[r²SCAN] SrYNi₂Si₄ (space group #38): interband ε2 (3 eV) = 12, interband ε2 (5 eV) = 9.0
[r²SCAN] Sr₂Au₃InAl₄ (space group #115): interband ε2 (0.5 eV) = 74, interband ε2 (0.75 eV) = 31, interband ε2 (1 eV) = 30, interband ε2 (1.25 eV) = 20, interband ε2 (1.5 eV) = 16, interband ε2 (2 eV) = 16
[r²SCAN] Pt₂InS₃ (space group #164): interband ε2 (3 eV) = 13, interband ε2 (5 eV) = 7.5
[r²SCAN] Y₄RuAu (space group #15): interband ε2 (0.5 eV) = 69, interband ε2 (0.75 eV) = 47, interband ε2 (1 eV) = 31, interband ε2 (1.25 eV) = 25, interband ε2 (1.5 eV) = 21, interband ε2 (2 eV) = 14
[r²SCAN] V₂Rh₉Zn (space group #123): interband ε2 (0.5 eV) = 84, interband ε2 (0.75 eV) = 79, interband ε2 (1 eV) = 78, interband ε2 (1.25 eV) = 78, interband ε2 (1.5 eV) = 68, interband ε2 (2 eV) = 55
[r²SCAN] V₄Mo₂Cr₃ (space group #164): interband ε2 (3 eV) = 27, interband ε2 (5 eV) = 12
[r²SCAN] RaHg₅ (space group #191): interband ε2 (0.5 eV) = 66, interband ε2 (0.75 eV) = 39, interband ε2 (1 eV) = 22, interband ε2 (1.25 eV) = 11, interband ε2 (1.5 eV) = 12, interband ε2 (2 eV) = 13
[r²SCAN] h-ScRuSi: interband ε2 (0.5 eV) = 5.5, interband ε2 (0.75 eV) = 6.9, interband ε2 (1 eV) = 28, interband ε2 (1.25 eV) = 24, interband ε2 (1.5 eV) = 23, interband ε2 (2 eV) = 24
[r²SCAN] TiNbMnFe (space group #99): interband ε2 (3 eV) = 28, interband ε2 (5 eV) = 14
[r²SCAN+rVV10] BaAu₂SbAs (space group #11): interband ε2 (3 eV) = 13, interband ε2 (5 eV) = 7.4
[r²SCAN] Ti4In2CN (space group P-3m1): interband ε2 (0.5 eV) = 32, interband ε2 (0.75 eV) = 40, interband ε2 (1 eV) = 31, interband ε2 (1.25 eV) = 25, interband ε2 (1.5 eV) = 24, interband ε2 (2 eV) = 20
[r²SCAN] PtAg₅ (space group #65): interband ε2 (3 eV) = 6.7, interband ε2 (5 eV) = 4.3
[r²SCAN] FeRhPt₂ (space group #65): interband ε2 (3 eV) = 14, interband ε2 (5 eV) = 6.0
[r²SCAN] Zr8Ag (space group I4/mmm): interband ε2 (0.5 eV) = 99, interband ε2 (0.75 eV) = 68, interband ε2 (1 eV) = 46, interband ε2 (1.25 eV) = 30, interband ε2 (1.5 eV) = 22, interband ε2 (2 eV) = 16
[r²SCAN] LaIr₂SnAs (space group #129): interband ε2 (0.5 eV) = 35, interband ε2 (0.75 eV) = 25, interband ε2 (1 eV) = 29, interband ε2 (1.25 eV) = 27, interband ε2 (1.5 eV) = 19, interband ε2 (2 eV) = 13
[r²SCAN] Mg₂Pd₅Ag (space group #55): interband ε2 (0.5 eV) = 63, interband ε2 (0.75 eV) = 32, interband ε2 (1 eV) = 20, interband ε2 (1.25 eV) = 14, interband ε2 (1.5 eV) = 15, interband ε2 (2 eV) = 17